DFT results

- thermal ALD of RhAl on Al/Rh-terminated RhAl(110) from RhCp(CO)2, then Al(CH3)3, doses: 10 Pa for 2 s then 100 Pa for 10 s, with 5 s purges: a mean-field microkinetic model on optB88-vdW//rev-vdW-DF2 (worse than guessing on published processes) (remark: this model missed its lab check; the model has no sink for the precursor's carbon, so any that stays limits growth; no growth of RhAl, with solid C favoured; that may be false, as this functional puts deposition too far uphill) net Al growth per cycle (100 °C) 0.00 atoms/nm², net Rh growth per cycle (100 °C) 0.00 atoms/nm², net Al growth per cycle (200 °C) 0.00 atoms/nm², net Rh growth per cycle (200 °C) 0.00 atoms/nm², net Al growth per cycle (300 °C) 0.00 atoms/nm², net Rh growth per cycle (300 °C) 0.00 atoms/nm²
- thermal ALD of RuAl on Al-terminated RuAl(100) from Ru(tmm)(CO)3, then Al(CH3CH(CH2)CH3)3, doses: 10 Pa for 2 s then 100 Pa for 10 s, with 5 s purges, tmm: trimethylenemethane: a mean-field microkinetic model on rev-vdW-DF2 (worse than guessing on published processes) (remark: this model missed its lab check; growth from the precursor alone may be false; the model has no sink for the precursor's carbon, so any that stays limits growth; no growth of RuAl, with solid Al2O3 favoured; that may be false, as this functional puts deposition too far uphill; the co-reactant alone keeps depositing its own metal; not yet steady) net Al growth per cycle (200 °C) 0.11 atoms/nm², net Ru growth per cycle (200 °C) 0.00 atoms/nm²
- Al₃Ti-on-Al₃Ti(110) thermal ALD (Al-terminated starting surface, TiBr₄ pulse then Al(CH₃)₃ pulse), doses: 10 Pa for 2 s then 100 Pa for 10 s, with 5 s purges: a mean-field microkinetic model on r²SCAN+rVV10//rev-vdW-DF2 (worse than guessing on published processes) (remark: this model missed its lab check; saturation is unsure, as dense layers rebuild the surface; the cycles deposit an excess of the co-reactant's metal, with solid C favoured; the co-reactant alone keeps depositing its own metal) net Al growth per cycle (400 °C) 28 atoms/nm², net Ti growth per cycle (400 °C) 0.00 atoms/nm²
- TiI₄/purge/AlH(CH₃)₂/purge thermal ALD cycle for TiAl on γ-TiAl(110) (Al-terminated), doses: 10 Pa for 2 s then 100 Pa for 10 s, with 5 s purges: a mean-field microkinetic model on optB88-vdW//rev-vdW-DF2 (worse than guessing on published processes) (remark: this model missed its lab check; some by-products' volatility is assumed; saturation is unsure, as dense layers rebuild the surface; the cycles deposit an excess of the co-reactant's metal, with solid C favoured; the co-reactant alone keeps depositing its own metal) net Al growth per cycle (400 °C) 96 atoms/nm², net Ti growth per cycle (400 °C) 0.00 atoms/nm²
- thermal atomic layer deposition of NiAl from Ni(PF₃)₄, followed by Al(CH₃)₃ and then H₂, on the mixed Al/Ni-terminated NiAl(110) surface, doses: 10 Pa for 2 s then 100 Pa for 10 s then 100 Pa for 10 s, with 5 s purges: a mean-field microkinetic model on r²SCAN+rVV10//rev-vdW-DF2 (worse than guessing on published processes) (remark: this model missed its lab check; the cycles deposit an excess of the co-reactant's metal, with solid C favoured) net Al growth per cycle (400 °C) 6.8 atoms/nm², net Ni growth per cycle (400 °C) 0.00 atoms/nm²
- thermal ALD recipe for IrAl that alternates IrF₆ (first) and AlH₃(N(CH₃)₃) (second) on (110)-oriented, Al/Ir-terminated IrAl, doses: 10 Pa for 2 s then 100 Pa for 10 s, with 5 s purges: a mean-field microkinetic model on rev-vdW-DF2 (worse than guessing on published processes) (remark: this model missed its lab check; some by-products' volatility is assumed; saturation is unsure, as dense layers rebuild the surface; by-products leave only because the model's crowding weakens their binding; the cycles deposit an excess of the co-reactant's metal, off the film's composition, with solid C favoured; the amount may depend on the film's assumed reach; the co-reactant alone keeps depositing its own metal; the outcome rests on a by-product's vapour pressure, which is very unsure) net Al growth per cycle (400 °C) 4.5e+06 atoms/nm², net Ir growth per cycle (400 °C) 3.6 atoms/nm²
- thermal atomic layer deposition of Al₃Ta from sequential pulses of TaBr₅, Al(N(CH₃)₂)3 and H₂ on the Al-terminated Al₃Ta(110) surface, doses: 10 Pa for 2 s then 100 Pa for 10 s then 100 Pa for 10 s, with 5 s purges: a mean-field microkinetic model on r²SCAN+rVV10//rev-vdW-DF2 (worse than guessing on published processes) (remark: this model missed its lab check; saturation is unsure, as dense layers rebuild the surface; the cycles deposit an excess of the co-reactant's metal, with solid TaN favoured; the amount may depend on the film's assumed reach; the co-reactant alone keeps depositing its own metal) net Al growth per cycle (400 °C) 200 atoms/nm², net Ta growth per cycle (400 °C) 0.15 atoms/nm²
- thermal ALD of CuAl2 on Al-terminated θ-CuAl2(001) from Cu(hfac)2, then Al(N(CH3)2)3, then H2, doses: 10 Pa for 2 s then 100 Pa for 10 s then 100 Pa for 10 s, with 5 s purges, hfac: hexafluoroacetylacetonate: a mean-field microkinetic model on rev-vdW-DF2 (worse than guessing on published processes) (remark: this model missed its lab check; the precursor already loosens a ligand as it lands; the model has no sink for the precursor's carbon, so any that stays limits growth; saturation is unsure, as dense layers rebuild the surface; no growth of CuAl2, with solid C favoured; that may be false, as this functional puts deposition too far uphill; not yet steady) net Al growth per cycle (200 °C) -0.0091 atoms/nm², net Cu growth per cycle (200 °C) 0.00 atoms/nm², net Al growth per cycle (300 °C) 0.00 atoms/nm², net Cu growth per cycle (300 °C) 0.00 atoms/nm²
- thermal atomic layer deposition of CoAl from Co(CH₂CHCH₂)(CO)₃, followed by AlI₃ and then H₂, on the mixed Al/Co-terminated CoAl(110) surface, doses: 10 Pa for 2 s then 100 Pa for 10 s then 100 Pa for 10 s, with 5 s purges: a mean-field microkinetic model on rev-vdW-DF2 (worse than guessing on published processes) (remark: this model missed its lab check; growth from the precursor alone may be false; the model has no sink for the precursor's carbon, so any that stays limits growth; by-products leave only because the model's crowding weakens their binding; unlimited, CVD-like growth from an endless supply of gas, off the film's composition, with solid C favoured) net Al growth per cycle (200 °C) 0.077 atoms/nm², net Co growth per cycle (200 °C) 2.2 atoms/nm², net Al growth per cycle (300 °C) 0.66 atoms/nm², net Co growth per cycle (300 °C) 3.3 atoms/nm²
- thermal ALD of Al3Sc on Al/Sc-terminated Al3Sc(111) from ScCp3, then Al(CH3)2Cl, then H2, doses: 10 Pa for 2 s then 100 Pa for 10 s then 100 Pa for 10 s, with 5 s purges: a mean-field microkinetic model on RPBE//rev-vdW-DF2 (worse than guessing on published processes) (remark: this model missed its lab check; the precursor already loosens a ligand as it lands; the model has no sink for the precursor's carbon, so any that stays limits growth; saturation is unsure, as dense layers rebuild the surface; etching, with solid C favoured; that may be false, as this functional puts deposition too far uphill; etching may be this functional's error) net Al growth per cycle (200 °C) -1.3 atoms/nm², net Sc growth per cycle (200 °C) -0.43 atoms/nm²